At the LDA level, ordered AlP0.4Sb0.6 (100) (I-4m2, tetragonal) (4.2 Å film) shows an ionisation energy of 5.2 eV.
At the r2SCAN level, the (10-10) surface of AcOH (R-3m) (4.8 Å film) shows an ionisation energy of 3.8 eV.
At the PBEsol level, N1 O1 Ta1 (001) (C2/m, monoclinic) (6.4 Å film) shows an ionisation energy of 6.1 eV.
According to r2SCAN+D3(BJ)-ATM, F2 Ra2 Te1 (100) (I4/mmm, tetragonal) (4.4 Å film) has an ionisation energy of 3.4 eV.
According to MS2, ordered AgCl0.5Br0.5 (110) (I-42d, tetragonal) (4.2 Å film) has an ionisation energy of 6.2 eV.
According to PBEsol, Ag1 Li1 O4 S1 (100) (I-4, tetragonal) (5.1 Å film) has an ionisation energy of 6.6 eV.
At the TASK level, a free-standing 2D crystal of Ag1 Ga1 P2 S6 (C2, monoclinic) (1 layer) shows an ionisation energy of 6.0 eV.
At the HSE06 level, F1 N1 Sr2 (001) (Fd-3m, cubic) (5.3 Å film) shows an ionisation energy of 2.7 eV.